Computed values

[GW (G₀W₀@PBE)] AlBN2 (space group R3m): computed smallest valence-to-conduction band gap at the same k-point = 5.516 eV
[PBEsol] Cs2SnPbCl6 (space group P4/mmm), -1% biaxial strain in the (001) plane: strain energy E_s = 1.919 meV per atom, mean in-plane stress (negative in compression) = -0.707 GPa